First-principles data

| Crystal | Symmetry | System | Functional | Result |
|---|---|---|---|---|
| Au2In2Te3S | C2, No. 5 | - | GGA-PBEsol | mean distance from the Au site to its first shell of neighbours 2.387 Å |
| Hf2Zn3Al3 | Pmmm, No. 47 | - | SCAN | density of states within about 0.2 eV of the Fermi level 0.261 states/eV per atom |
| AsO2 | C2/c | - | evGW0@r2SCAN | computed band gap 4.08 eV |
| ordered In0.75Ga0.25P | Amm2, No. 38 | +1.5% biaxial strain in the (001) plane | r²SCAN | hole mass (harmonic mean over directions) 0.190 m_e; energy relative to the unstrained cell 3.380 meV/atom; mean in-plane stress, positive in tension 1.492 GPa |